Calculated properties

| crystal | case | theory | remark | result |
|---|---|---|---|---|
| gaseous SiH2Cl2⁺ | doublet, cation of: dichlorosilane (DCS) | ωB97X-D3(BJ) | - | Si(center)–H(ligand) distance 1.462 Å; Si(center)–Cl(ligand) distance 2.090 Å; bond angle ∠(Cl–Si–Cl) 78 deg; Cl–Si–H angle 112 deg; bond angle ∠(H–Si–H) 122 deg |
| an extra K atom in amorphous Ta36Si14N50 | relaxed from the largest voids, mean over sites | PBEsol on r2SCAN geometries | not checked against measurements; a learned potential made the glass; the glass settled further at some sites | E_sol vs. bulk K 0.85 eV |
| H interstitial in an amorphous In-Ga mixed oxide (In:Ga = 3:1 by moles of metal) | 180-atom sample no. 7, Fermi level at the conduction band minimum, against ½H2 | HISS | a learned potential made the glass; not checked against measurements; the trap may ionise in a larger cell; includes a lasting rearrangement of the glass | formation energy of the charge -1 defect at its most stable site as an OH group with two electrons trapped alongside 0.62 eV |
| SrTiO3 in its perovskite form | (111) film at +3% biaxial strain, space group Cc | r2SCAN+rVV10 | not checked against measurements | relative contribution of O orbitals to the VB edge 0.98; titanium character of the conduction-band-edge states 0.88; oxygen character of the conduction-band-edge states 0.09 |
| the gas-phase ion-pair formation e⁻ + Al(SH) → Al⁺ + SH⁻ + e⁻ | - | ωB97M-V//ωB97X-D3(BJ) | not checked against measurements | thermodynamic threshold (T = 0 K) 7.37 eV |
| Si | substitutional tin neighboring the silicon self-interstitial (Sn_Si–Si_i), charge +1, spin 1/2, about Cs symmetry, nucleus: Si with 4 Si at 2.35 to 2.36 Å, 4.5 Å from the atom with the most spin, mean of 2 alike | HSE | this charge is never the stable one; the isotropic part lacks core polarization | A_iso(²⁹Si) -66.3 MHz; anisotropic ²⁹Si hyperfine constant b (A∥ = a + 2b) -2.44 MHz |
| single gas-phase pair of neutral Na and Te atoms | lowest electronic state found, head-on collision, by centre-of-mass energy | scalar-relativistic CCSD(T) | not checked against measurements | r_min(E = 1000 eV) 0.517 Å; r_min(E = 3000 eV) 0.346 Å |
| 4H-SiC(000-1) (rest of the surface covered with H) | reaction SiH2Cl* + H* → SiH2* + HCl(g) (elimination from an adsorbed fragment; the group's Cl leaves with the other site's H, and its Si atom bonds to that site) at two neighbouring top atoms (C-SiH2Cl and C-H), 0.98 nm² cell | r2SCAN+rVV10 | its k-points omit Γ, so the gap may be too wide | top of the slab's occupied states referenced to vacuum before the step -4.83 eV; pre-reaction slab LUMO (vs. vacuum) -1.60 eV; slab HOMO energy vs. vacuum after reaction (any gas-phase product removed) -4.54 eV |